According to PBEsol, MgAg2SnTe4 [I-42m] (remark: doubtful: the gap is so narrow that the bands may be crossed or inverted) has a computed VBM–CBM gap of 0.0 eV.
At the HSE06 level, ThSiSe [#139] (+1.5% shear strain between [110] and [001]) shows a computed VBM–CBM gap of 0.0 eV.
At the SCAN level, RuTaO4 [#109] shows a computed VBM–CBM gap of 0.0 eV.
According to MS2, Sr4SnSe5 [#166] has a computed VBM–CBM gap of 1.7 eV.